DFT-PBEsol gives Pt substituting for Ni in FeCo4Ni4 (I4/mmm) (1 in 12) a density of states within about 0.4 eV of the Fermi level of 1.102 states/eV per atom, a spin polarisation near the Fermi level of -54.72 %, a net spin moment of the cell of 34.5 μB and a largest spin moment on one atom of 2.622 μB.

DFT-r2SCAN gives ZnFeTa4 (P4/mcc, no. 124) a density of states within about 0.4 eV of the Fermi level of 0.981 states/eV per atom.

DFT-HSE06 gives Ni4Cu (C2/m) (remark: doubtful: the cell isn't fully relaxed) a density of states within about 0.4 eV of the Fermi level of 0.348 states/eV per atom, a spin polarisation near the Fermi level of -35.62 % and a largest spin moment on one atom of 0.965 μB.

TM gives silicon replacing germanium (next to 4 Ge and 4 Zr) in AuZrGe2 (P4/nmm, no. 129) (substitution level 1/16) a density of states within about 0.4 eV of the Fermi level of 0.444 states/eV per atom.

DFT-r2SCAN predicts that W3Ta2 (Fmmm, no. 69) has a density of states within about 0.4 eV of the Fermi level of 0.566 states/eV per atom.

DFT-PBEsol gives CuBaK2N6O12 (Fmmm, no. 69) a density of states within about 0.4 eV of the Fermi level of 0.131 states/eV per atom, a spin polarisation near the Fermi level of -31.05 % and a largest spin moment on one atom of 0.481 μB.

DFT-HSE06 gives gallium replacing boron (7-fold site) in NiB4 (R-3m, no. 166) (substitution level 1/52) a density of states within about 0.4 eV of the Fermi level of 0.102 states/eV per atom.

OFR2 predicts that CuNi3 (P4/mmm, no. 123) has a density of states within about 0.4 eV of the Fermi level of 1.163 states/eV per atom, a spin polarisation near the Fermi level of -59.01 % and a largest spin moment on one atom of 0.647 μB.

DFT-r2SCAN predicts that the neutral tellurium vacancy (site 3 of 5) in La4SbTe7 (P-4m2, no. 115) (periodic cell with 24 atoms) (remark: doubtful: the k-mesh, or the interpolation on it, may be too coarse) has a density of states within about 0.4 eV of the Fermi level of 0.162 states/eV per atom.

DFT-r2SCAN predicts that the neutral tantalum vacancy in Ni4RhTa (F-43m, no. 216) (periodic cell with 24 atoms) has a density of states within about 0.4 eV of the Fermi level of 1.103 states/eV per atom, a spin polarisation near the Fermi level of -47.43 %, a net spin moment of the cell of 9.05 μB and a largest spin moment on one atom of 0.564 μB.

DFT-r2SCAN predicts that zirconium replacing titanium in Mo2Ti (I4/mmm, no. 139) (substitution level 1/9) has a density of states within about 0.4 eV of the Fermi level of 0.842 states/eV per atom.

BLYP predicts that chlorine replacing phosphorus (7-fold site) in Ru12Sc2P7 (P-6, no. 174) (substitution level 1/14) has a density of states within about 0.4 eV of the Fermi level of 0.451 states/eV per atom.

DFT (LDA) gives a neutral S vacancy (site 1 of 2) in TiMo3S2Se6 (P3m1) (48-atom cell) a density of states within about 0.4 eV of the Fermi level of 0.233 states/eV per atom.

DFT-HSE06 gives nitrogen replacing oxygen in Y5Ge3O (P63/mcm, no. 193) (substitution level 1/4) a density of states within about 0.4 eV of the Fermi level of 0.279 states/eV per atom.

N12 predicts that Ti3HfSe8 (P-3m1, no. 164) has a density of states within about 0.4 eV of the Fermi level of 0.345 states/eV per atom.

rVV10 predicts that a neutral aluminum-on-titanium antisite defect in AlCu3Ti2 (P63/mmc, no. 194) (periodic cell with 36 atoms) has a density of states within about 0.4 eV of the Fermi level of 0.847 states/eV per atom, a spin polarisation near the Fermi level of 15.24 %, a net spin moment of the cell of 12.74 μB and a largest spin moment on one atom of 0.868 μB.

DFT-HSE06 predicts that In2GeSTe2 (I4mm, no. 107) has a density of states within about 0.4 eV of the Fermi level of 0.361 states/eV per atom.

DFT-PBEsol predicts that the neutral aluminum vacancy in AlAgZr2 (P4/mmm, no. 123) (periodic cell with 32 atoms) has a density of states within about 0.4 eV of the Fermi level of 0.800 states/eV per atom.

DFT (LDA) gives InTe (indium(II) telluride) (Fm-3m, no. 225) a density of states within about 0.4 eV of the Fermi level of 0.451 states/eV per atom.

DFT-HSE06 gives aluminum replacing lead (site 2 of 3) in HgSn2Pb3Te6 (Pm, no. 6) (substitution level 1/6) a density of states within about 0.4 eV of the Fermi level of 0.160 states/eV per atom.

r²SCAN+SOC predicts that La4NP2Bi (Cmcm, no. 63) has a density of states within about 0.4 eV of the Fermi level of 0.199 states/eV per atom.

HSE03 predicts that a neutral O interstitial in TiMo3S8 (Pmm2) (24-atom cell) has a density of states within about 0.4 eV of the Fermi level of 0.172 states/eV per atom.

DFT-PBEsol predicts that a neutral nickel-on-germanium antisite defect (4-fold site) in NiPt4Ba2Ge3 (P-4m2, no. 115) (periodic cell with 30 atoms) has a density of states within about 0.4 eV of the Fermi level of 0.740 states/eV per atom.

DFT-r2SCAN predicts that NiIr2ScB (P4/mmm, no. 123) has a density of states within about 0.4 eV of the Fermi level of 0.296 states/eV per atom.